DFT results

Within r2SCAN+rVV10, Ta₂V₃Ru (P6₃/mmc, hexagonal) is found to have a magnetic moment per atom of 0.00 μB/atom.
La₄GeTe₃ (Cmmm, orthorhombic) was studied in r2SCAN+rVV10, where its cell volume per atom equals 33.2 Å³/atom.
Within HSE06, Mg2CdS3 (Cmc21) is found to have a theoretical smallest valence-to-conduction band separation at the same k-point of 3.70 eV and a theoretical fundamental gap including spin–orbit effects of 3.67 eV.
Ag₁₆Hg₈CoSi₇O₃₂ (P1, triclinic) was studied in r2SCAN, where its ρ equals 7.43 g cm⁻³, its energy relative to competing phases equals 82 meV atom⁻¹, its cohesive energy (E_coh) equals 3.92 eV per atom and its density of states at the Fermi energy equals 0.00 per eV per atom.